Simulation summary

amorphous HfO2 with 6.7 OH/nm², reaction O-H* + HfCp(NMe2)3 → O-Hf(C5H5)(NMe2)2* + HNMe2 (HfCp(NMe2)3 = (cyclopentadienyl)tris(dimethylamido)hafnium) at a full inhibitor layer of butanethiol (bound by BuSH + OH* → C4H9S* + H2O; 3.3 per nm²), 1.19 nm² surface unit cell by r2SCAN+rVV10 (remark: not checked against measurements; one patch of a glass that a learned potential made) => TS energy relative to separated reactants 0.71 eV, activation energy from the adsorbed state 1.55 eV, ΔE_TS, inhibited minus uninhibited surface, each at its best site 2.44 eV, reaction energy before product desorption, relative to the separated reactants 0.02 eV, E(separated products) − E(separated reactants) 0.04 eV
adsorbed F atom on O-precovered Mo(110), O precoverage 6.2 × 10¹⁴ cm⁻², 1.12 nm² surface supercell by rev-vdW-DF2 (remark: this method missed its lab check on clean surfaces) => adsorption energy E_ads (negative = bound) -5.19 eV, adsorption energy relative to that on the clean surface (positive = destabilized) -0.01 eV
amorphous InGaZnO4, O atom (bonded to 2 In, 1 Ga and 1 Zn; to 2 In and 1 Zn without the defect; 3.41 Å from the defect) at interstitial H (charge +1; as a hydroxyl; nearest metals Ga at 2.3 Å, Zn at 2.6 Å, In at 2.8 Å, In at 2.9 Å and In at 3.0 Å) by LAK on r2SCAN geometries (remark: such values missed their lab check; a learned potential made the glass; includes a lasting rearrangement of the glass) => oxygen-17 quadrupolar coupling C_Q 2.15 MHz
Sn substituting for one Rh atom at a depth of 2.3 Å in Al/Rh-terminated RhAl(110) by rev-vdW-DF2 (remark: metastable, as a structure with a displaced host atom lies over 1 eV lower) => vertical position of Sn above the clean surface's outermost atoms -1.94 Å, off-centre displacement of the tin atom 0.32 Å, nearest-neighbor Sn–Rh distance 2.72 Å, nearest-neighbor Sn–Al distance 2.73 Å, Bader charge of the tin atom -0.20 e, largest host-lattice atomic displacement u_max 0.50 Å
bare (0001) face of ruthenium, reaction HfCp(NMe2)3 → C11H22HfN3* + H* (by C-H scission; HfCp(NMe2)3 = (cyclopentadienyl)tris(dimethylamido)hafnium) at a full inhibitor layer of butylamine (bound by BuNH2 → C4H10N* + ½ H2; 2.5 per nm²), lateral cell area 1.57 nm², under 10 Pa of gas by transition-state theory on optB88-vdW//r2SCAN+rVV10 (remark: not checked against measurements; assumes that the H is carried off; the inhibitors move aside, over an unknown barrier; with estimated vibrations) => log10 of the net rate per site in s⁻¹ at 150 °C, ignoring competing reactions -9.5, log10 of the net rate per site in s⁻¹ at 250 °C, ignoring competing reactions -9.0, log10 of the net rate per site in s⁻¹ at 350 °C, ignoring competing reactions -8.7
one Zr atom on a free-standing graphene membrane with an O-substituted one-ring nanopore (6 C atoms missing, 6 rim atoms replaced by O) by HSE06+rVV10 on r2SCAN+rVV10 geometries (remark: the same calculation in r2SCAN+rVV10 missed its lab check; a lower state that displaces an atom of the sheet isn't counted) => E_sheet + E_free atom − E_sheet+atom at the most stable site 5.24 eV, energy at the global minimum site vs. adatom on the pristine sheet -3.23 eV
dissociative electron attachment to gas-phase Bi(OH)3 producing Bi(OH)2⁻ and OH by ωB97M-V//ωB97X-D3(BJ) (remark: not checked against measurements) => 0 K thermochemical threshold energy 1.99 eV
LaCuAl3 [I4mm], structure optimized with r2SCAN by DFT-r2SCAN => average carrier speed at the Fermi level 7.74 ×10⁵ m/s
protonolysis reaction IrF6 + (CH3)3CNH2 → Ir((CH3)3CNH)F5 + HF in the gas phase by transition-state theory with Eckart tunneling on r2SCAN-D4//ωB97X-D3(BJ) (remark: the same calculation in ωB97M-V missed its lab check on rates; needs a change of spin, so may be far slower; strong spin-orbit coupling is left out) => log10 of the high-pressure-limit rate constant (cm³ molecule⁻¹ s⁻¹) at 100 °C on the quartet surface -24.9, log10 of the high-pressure-limit rate constant (cm³ molecule⁻¹ s⁻¹) at 200 °C on the quartet surface -22.4, log10 of the high-pressure-limit rate constant (cm³ molecule⁻¹ s⁻¹) at 300 °C on the quartet surface -20.8, log10 of the high-pressure-limit rate constant (cm³ molecule⁻¹ s⁻¹) at 400 °C on the quartet surface -19.6
gas-phase ligand exchange Ru(dmpd)2 + Al(CH3)3 → Ru(dmpd)(CH3) + Al(dmpd)(CH3)2, dmpd: 2,4-dimethylpentadienyl by PW6B95-D3(BJ)//ωB97X-D3(BJ) (remark: not checked against measurements) => molar reaction enthalpy Δ_rH at T = 298 K 212.9 kJ/mol
LuNi4B [P6/mmm] by r2SCAN + SOC (remark: not checked against measurements) => a-axis Drude plasma energy squared 8.79 eV², (ħω_p,c)² 25.0 eV²
gas-phase dissociative electron attachment e⁻ + RhCp(CO)(py) → Rh(CO)(py)⁻ (rearranged) + Cp, py: pyridine by r2SCAN-D4//ωB97X-D3(BJ) (remark: not checked against measurements) => 0 K thermochemical threshold energy 1.45 eV
c-In2O3, substitutional silicon on the indium site, energetically preferred configuration in each charge state by DFT-r2SCAN (remark: not checked against measurements) => algebraically smallest eigenvalue of P_ij, the elastic dipole tensor, in the +1 charge state with E_F at the valence-band edge (positive if the crystal expands) -18.1 eV, middle of the three eigenvalues of the elastic dipole P, charge state q = +1, Fermi level pinned at the VBM, P > 0 for expansion -18.1 eV, largest principal value of the elastic dipole tensor in charge state +1 with the Fermi level at the VBM (positive for lattice expansion) -13.6 eV
O-site N dopant in amorphous InGaZnO (In/Ga/Zn = 1/4/1), E_F = E_C, with ½N2 and ½O2 as reference states by HSE06 (relaxed in HSE06) (remark: a learned potential made the glass; not checked against measurements, and a related check on crystals missed) => standard deviation of the formation energy over sites, charge state +1 0.42 eV, standard deviation of the formation energy over sites, charge state 0 0.21 eV, standard deviation of the formation energy over sites, charge state -1 0.31 eV
cubic diamond (C), oxygen at a substitutional site, charge state -2 by DFT-r2SCAN => O self-force constant along the softest principal axis 10.7 eV/Å², on-site force constant of O along the intermediate principal axis 29.0 eV/Å², maximum principal value of the onsite force-constant tensor Φ_ii of the oxygen atom 53.5 eV/Å²
hydroxylated α-cristobalite SiO2(101) (single silanols, 4.9 OH/nm²), F atom (bonded to Hf; one of 4 alike) of intact adsorbed HfF4, surface coverage 0.61 nm⁻² by HSE06 ΔSCF on r2SCAN+rVV10 geometries (remark: its lab check passed, but had no case like this) => E_B(F 1s) (adsorbate-free surface E_vac = 0, calibrated to one experimental line) 690.91 eV
Cu(100) (clean surface), ordered monolayer of the thiol C12H26S (R-SH → RS* + ½ H2, R = dodecyl) by rev-vdW-DF2 (remark: this kind of calculation missed its lab check; without the metal adatoms that real thiolates bind) => packing density with the lowest energy per molecule among 3.94, 4.51 and 5.26 3.94 molecules/nm²
gas-phase reaction SeH(NHtBu) → SeH(NH2) + Me2C=CH2 by PBE0-D3(BJ) => imaginary frequency of the transition state (absolute value) 1175 cm⁻¹, length of the C-H bond being cleaved at the first-order saddle point 1.664 Å, length of the N-C bond being cleaved at the first-order saddle point 1.564 Å, forming N-H bond length in the transition state 1.150 Å
wurtzite CoO(0001) with 5.7 bridging OH per nm² (a model of cobalt's native oxide), reaction MoO2Cl2 → MoO2Cl* + Cl* at a full inhibitor layer of acetic acid (bound by AcOH + OH* → C2H3O2* + H2O; 5.7 per nm²), 1.40 nm² cell, gas at 10 Pa by transition-state theory on HSE06-D3(BJ)//r2SCAN+rVV10 (remark: not checked against measurements; from a constrained structure, not a true saddle; its electronic state is in doubt; other bonds change too; the product can fall back, so it assumes a further step that takes 1 s; with estimated vibrations) => log10 of the net rate per site in s⁻¹ at 250 °C, ignoring competing reactions -18.1, log10 of the net rate per site in s⁻¹ at 400 °C, ignoring competing reactions -16.9, log10 of the net rate per site in s⁻¹ at 550 °C, ignoring competing reactions -16.2
N dangling bond (backed by two Si) with Se in place of the N near the interface of SiO2 on Si3N4, 6.0 Å into the a-Si3N4 from interface 2 by DFT-HSE06 (remark: one site in one model; the glass itself may hold the carrier; this method missed its lab check) => +2/+1 trap level above the valence band edge of amorphous Si3N4 0.33 eV, +1/0 trap level above the valence band edge of amorphous Si3N4 0.57 eV
AlN(10-10) with NH2 and H coadsorbed one per site on all first-layer Al and N atoms respectively, band of the symmetric C-H stretch of CH3 bonded to N (one mode per cell) at the reacting site after the step N-H* + Hf(NEtMe)4 → N-Hf(NEtMe)3* + HNEtMe, 0.9 nm² supercell by r2SCAN+rVV10 (remark: the product may have lower forms) => mean length of the bonds involved in the stretch 1.105 Å
gaseous WOI, name: iodooxotungsten by ωB97X-D3(BJ) => harmonic frequency ω_1 (of 3 modes, lowest first) 110 cm⁻¹, harmonic frequency ω_2 (of 3 modes, lowest first) 221 cm⁻¹, harmonic frequency ω_3 (of 3 modes, lowest first) 1053 cm⁻¹
interstitial H in amorphous In-Zn oxide (In:Zn = 1:5), mean over sites by HSE06 + transition-state theory with r2SCAN prefactors (remark: a learned potential made the glass; not checked against measurements; in r2SCAN it would probably ionise first at some sites; a larger cell would probably lower r2SCAN's barrier at some sites) => lg(k/s⁻¹) for the lowest-barrier H jump from metal to metal at 100 °C in charge state -1 0.2, lg(k/s⁻¹) for the lowest-barrier H jump from metal to metal at 250 °C in charge state -1 4.0, lg(k/s⁻¹) for the lowest-barrier H jump from metal to metal at 400 °C in charge state -1 6.0
gaseous AlF3⁺, doublet, cation of: aluminium trifluoride by ωB97X-D3(BJ) => shortest Al–F bond length (central atom to ligand) 1.593 Å, longest center-to-ligand Al–F distance 1.707 Å, smallest F–Al–F bond angle 73 degrees, widest angle at aluminum between two Al–F bonds 144 degrees
amorphous In-Ga-Zn oxide (In:Ga:Zn = 1:3:6), O atom (bonded to 1 Ga and 2 Zn; 2.67 Å from the defect) at interstitial H (charge -1; as a hydroxyl; nearest metals Zn at 2.4 Å, Zn at 2.5 Å, Zn at 2.6 Å, Ga at 2.6 Å and Zn at 3.0 Å) by HSE06 on r2SCAN geometries (remark: such values missed their lab check; a learned potential made the glass; metals trap two of the electrons, and in HSE06 such forms are almost never as stable as charge +1; includes a lasting rearrangement of the glass) => oxygen-17 quadrupolar coupling C_Q -4.24 MHz
O vacancy near the interface of the (001) face of monoclinic HfO2 on amorphous SiO2, 0.8 Å into the monoclinic HfO2 from interface 2, at a site bonded to 2 Hf, Fermi level at the VBM of monoclinic HfO2, against O2 molecules by DFT-HSE06 (remark: one site in one model; not checked against measurements) => ΔE_f, charge state +2 -1.45 eV, ΔE_f, charge state +1 2.20 eV, ΔE_f, charge state 0 6.40 eV, ΔE_f, charge state -1 11.82 eV
amorphous Si3N4 with 4.3 NH2 and 4.3 NH per nm², PH3 adsorbed, 1.16 nm² cell, gas at 10 Pa by transition-state theory on HSE06-D3(BJ)//r2SCAN+rVV10 (remark: not checked against measurements; one patch of a glass that a learned potential made; the slab has a lower form) => log10 of the fractional coverage of physisorbed or chemisorbed intact molecules in equilibrium with the gas at 250 °C, not counting reactions -7.2
a single Rh adatom at a B step (with a triangular microfacet), with Co in every second site of its edge, of Rh(111) by RPBE (remark: the same calculation in r2SCAN+rVV10 missed its lab check on metal adatoms; the added element's arrangement is assumed) => adsorption energy at the step foot, relative to the free atom (negative = bound) -4.446 eV
gaseous Sc(iBu)3 by PBE0-D3(BJ) => d(Sc-C), centre to ligand 2.188 Å, IAO partial charge of the central Sc atom 1.26 e, q(Sc) of the central atom from Bader analysis 1.83 e
bare (110) face of tungsten, tetrakis(dimethylamido)zirconium adsorbed on a full inhibitor layer of acetylacetone (enol) (bound by Hacac → C5H7O2* + ½ H2; 2.7 per nm²), less one molecule per cell,, 1.48 nm² surface unit cell by rev-vdW-DF2//r2SCAN+rVV10 (remark: not checked against measurements) => energy change on adsorption of the intact molecule (negative if bound) -0.58 eV
SiO2 layer on Si0.75Ge0.25(110) strained to match silicon in-plane, Si dangling bond (backed by three Si, a centre of the Pb family) near the interface, 0.9 Å into the Si0.75Ge0.25 from interface 1, total charge 0, reaction: Si• + H2 → Si-H + H by r2SCAN + transition-state theory with a kT/h prefactor (remark: one path at one site in one model; the released atom ends up bonded, not free; the reactants have a lower arrangement; the same calculation in HSE06 missed its lab check) => log10 of the ZPE-corrected forward rate constant in s⁻¹ at 125 °C 3.8, log10 of the ZPE-corrected forward rate constant in s⁻¹ at 400 °C 7.7
Mo substituting for Si at the coincidence interface of tetragonal MoSi2(110) with Ti(0001), one antisite atom per 0.71 nm², matched at 4:9 surface cells, rotated by 0.1°, Ti strained by 2.8% and 2.5% by DFT-r2SCAN (remark: this method missed its lab check; an idealized interface, with no sites tried inside the Ti; a lower, rearranged form isn't counted; the conductor would break within itself first) => per-antisite change in the ideal work of separation (Rice–Wang), MoSi2 fracture surface, negative if embrittling -0.78 eV, areal change in work of separation, antisite atom on the MoSi2 fracture surface -0.18 J/m²